Within ωB97X-D3(BJ), gaseous IrHF3 (name: trifluorohydridoiridium) is found to have a maximum bond angle θ(F-Ir-H) of 96 degrees.
Within PBEsol on HSE06 geometries, Fe on a lattice site (FeSi) in diamond cubic elemental silicon [Fd-3m] (charge 0, spin 2, about Cs symmetry, nucleus: Si with 3 Si at 2.34 to 2.36 Å and 1 Fe at 2.44 Å, 2.44 Å from the atom with the most spin) (remark: not a gapped ground state in this method) is found to have a spin density integrated over the atom's Voronoi cell of 0.002 electrons.
A Ga atom (neighbours O at 1.90, 1.94, 1.96, 1.99 and 2.09 Å; nearest metal In at 2.87 Å; 3.3 Å from the defect) at interstitial H (charge 0; as H on metal; nearest metals Zn at 1.7 Å, Ga at 2.5 Å, Ga at 2.8 Å, Ga at 2.9 Å and In at 2.9 Å) in amorphous In-Ga-Zn oxide (In:Ga:Zn = 1:2:1) was studied in HSE06 on r²SCAN geometries (remark: a learned potential made the glass; this form is never the stable one in HSE06), where its local s spin magnetization inside the PAW sphere equals -0.001 electrons, its atomic p spin population (PAW sphere) equals -0.001 electrons and its on-site d spin population (PAW sphere) equals 0.001 electrons.
(2,4-dimethylpentadienyl)(ethylcyclopentadienyl)ruthenium adsorbed on AlN(0001) with 75% of the surface Al atoms bearing NH<sub>2</sub> and 25% bearing NH<sub>3</sub> (cell footprint 1.00 nm²) was studied in r²SCAN+rVV10 (remark: crowded by its periodic images; the polar slab has an unscreened field), where its supercell dipole moment change due to adsorption, positive when the positive end points to the vacuum equals 0.12 e Å, its ZPE correction to the adsorption energy equals 0.01 eV and its harmonic-limit adsorption entropy at 250 °C, 1 bar equals -188 J/(mol K).
Within DD-PBE0, V_O in low-density a-InGaZnO<sub>4</sub> (4.75 g/cm³) (168-atom supercell, sample 5) (remark: a learned potential made the glass; not checked against measurements) is found to have a (+2/0) charge transition level below the conduction band minimum, between the most stable site of each charge state of 0.80 eV.
Within r²SCAN+rVV10, the polar Pca2₁ phase of ZrO<sub>2</sub> with 6.25 cat.% Al and compensating vacancies on 1.56% of O sites ((111) film, +2% biaxial strain, one Zr<sub>30</sub>Al<sub>2</sub>O<sub>63</sub> SQS) (remark: not checked against measurements; the polar phase is strongly distorted) is found to have a cell length a of 5.304 Å, a unit-cell parameter b of 5.076 Å and a cell length c of 5.087 Å.
CHNH* dissociation to HCN* + H* at the (111) surface of molybdenum was studied in harmonic transition-state theory on optB88-vdW//rev-vdW-DF2 (remark: the same calculation in rev-vdW-DF2 missed its lab check on barriers), where its log10 of the forward rate coefficient in s⁻¹ at 200 °C equals 4.8, its log10 of the forward rate coefficient in s⁻¹ at 300 °C equals 6.2, its log10 of the forward rate coefficient in s⁻¹ at 400 °C equals 7.2 and its log10 of the reverse rate constant in s⁻¹ at 300 °C, per site at unit coverages equals -0.9.
Ti adatom on free-standing 1L 1H-TaS<sub>2</sub> with one top-face S atom exchanged for O was studied in r²SCAN+rVV10 on rev-vdW-DF2 geometries (remark: this method missed its lab check; noisy, as this method makes the sheet falsely magnetic), where its E<sub>b</sub> at the lowest-energy site, relative to the free atom (positive = bound) equals 6.38 eV, its energy at the penetration transition state, referenced to the free atom equals -2.79 eV, its energy at the most stable site relative to an adatom on the pristine sheet equals -0.59 eV and its transition-state energy of through-layer migration, adatom on the pristine layer as reference equals 2.99 eV.
Within r2SCAN meta-GGA, the intrinsic stacking fault lying in the (111) plane of random substitutional fcc Cu<sub>0.917</sub>In<sub>0.083</sub> (no segregation) (remark: this method missed its lab check) is found to have a stacking fault energy of 7.9 mJ/m².
An inhibitor layer of hexamethyldisilazane (bound by SiMe3(NHSiMe3) + H* → SiC3H9* + SiC3H11N) on amorphous HfO<sub>2</sub> with 6.7 OH per 100 Å² of surface (cell footprint 1.19 nm²) was studied in optB88-vdW//r²SCAN+rVV10 (remark: r2SCAN+rVV10 missed its lab check on layers' densities and losses; one patch of a glass that a learned potential made; this layer may not form), where its ΔE per molecule added, θ = 0 → 0.8 nm⁻² equals -0.84 eV, its ΔE per molecule added, θ = 0.8 → 1.7 nm⁻² equals -0.94 eV, its ΔE per molecule added, θ = 1.7 → 2.5 nm⁻² equals -0.63 eV and its ΔE per molecule added, θ = 2.5 → 3.3 nm⁻² equals -0.43 eV.
The etch step (*O)3Si(OCH3) + HF(g) + H2O(g) → (*O)2SiF(OCH3) + *OH + H2O(g) (HF breaking the Si-O back bond, with H2O as the proton's relay) on OH-terminated SiO<sub>2</sub>(101) (α-cristobalite, single silanols, 4.9 OH nm⁻²) (computational cell spanning 1.63 nm² in the surface plane) was studied in rev-vdW-DF2//r²SCAN+rVV10 (remark: r2SCAN+rVV10 missed its lab check on barriers; a better way to the gas may need less), where its overall activation energy (maximum energy rise from any state to any later state, desorption included) equals 1.74 eV.
Within HSE06//r²SCAN+rVV10, a single Ru adatom on monolayer h-BN (remark: the same calculation in r2SCAN+rVV10 missed its lab check on barriers) is found to have a minimum activation energy for surface diffusion by hopping of 0.302 eV.